[SevenNet-l3i5 (machine-learned potential)] CTaV2 in Cmcm, orthorhombic: ΔH_f = -0.3 eV per atom